DFT results

r2SCAN run on Ni2Al3 (P-3m1), (10-10) surface, D513 structure, 17.3 Å slab, relaxed in the 1×1 cell, cut between atomic planes 1.16 Å apart, with Al outermost on one side and Ni and Al on the other, on the side cut with Ni and Al outermost, for the Al atom 0.93 Å below the outermost atom finished: outward displacement from the bulk site = 0.07 Å, lateral displacement from the bulk site = 0.03 Å, Bader charge = 1.73 e, shortest Al-Ni distance = 2.395 Å
r2SCAN run on MoSi2 (P6222), (0001) surface, C40 structure, 19.7 Å slab, relaxed in the 1×1 cell, cut between atomic planes 2.19 Å apart, with Mo and Si outermost on both sides, for the Mo atom 2.27 Å below the outermost atom (remark: treated as a metal, though r2SCAN gives it a small gap) finished: outward displacement from the bulk site = -0.04 Å, lateral displacement from the bulk site = 0.00 Å, Bader charge = 0.18 e, shortest Mo-Si distance = 2.533 Å